r2SCAN run on a-InGaZnO4 at a low density of 5.53 g/cm³, Zn atom (with a share of the trapped electrons; neighbours O at 1.97 and 2.07 Å; H at 1.93 Å; nearest metal In at 2.64 Å; 1.93 Å from the defect) at an O vacancy holding one H (charge -1; as H on metal; the missing O was bonded to 1 Ga and 2 Zn; nearest metals Ga at 1.8 Å, Zn at 2.1 Å, Zn at 2.6 Å, In at 2.9 Å and Ga at 3.1 Å) (remark: a learned potential made the glass; the structure isn't a minimum in HSE06; it may ionize in a larger cell; metals trap two of the electrons, and in HSE06 such forms are almost never as stable as charge +1; includes a lasting rearrangement of the glass) finished: gain ΔNs in sphere-integrated s-state occupation, referenced to the same atom in the defect-free system = 0.08